First-principles data

formula, symmetry, theory, result
ScAlSb2O6, P21/c, r2SCAN+rVV10, magnetic moment 0.00 μB/atom
SrAl4, I4/mmm, r2SCAN with the coupling to phonons, electronic heat capacity coefficient γel (r2SCAN functional) 3.79 mJ/(mol K²)